Ca2MnI6 [R-3], sheet, 1 layer by optB88-vdW → electron affinity (EA) 4.22 eV
K2NiF4-type Ca₂SiO₄(100) surface, slab thickness = 7.1 Å by r²SCAN → electron affinity (EA) 1.09 eV
MgZn₂S₂Se(100) surface [Imm2], slab thickness = 7.8 Å by HSE → electron affinity (EA) 3.18 eV
Ge4SSe2Te [Pm], sheet, 3 layers by r²SCAN+rVV10+SOC (remark: doubtful) → electron affinity (EA) 3.58 eV
PbZrF6 [Cmme], (110) surface, 15.6 Å film by vdW-DF3-opt1 → electron affinity (EA) 3.48 eV
monoclinic Sr₂ScSbO₆(010) surface, slab thickness = 5.7 Å by HSE → electron affinity (EA) 1.89 eV
BeTl₂GeTe₄(001) surface [I4̄2m], slab thickness = 16.4 Å by r²SCAN → electron affinity (EA) 4.54 eV
PbCd2ZnSe4 [Cm], (010) surface, 10.6 Å film by GGA-PBEsol → electron affinity (EA) 4.01 eV
Ba₃In₂Bi₄(010) surface [C2/m], slab thickness = 4.9 Å by HSE (remark: doubtful: this k-mesh is coarse for a metal) → electron affinity (EA) 2.83 eV
ScNbO₄(110) surface [C2/m], slab thickness = 11.1 Å by WC → electron affinity (EA) 3.73 eV
IrPTe(001) surface [P2₁3], slab thickness = 9.0 Å by DFT-LDA → electron affinity (EA) 4.92 eV
InP, (100) surface slab, roughly 14 angstroms thick by GGA-PBEsol → electron affinity (EA) 4.24 eV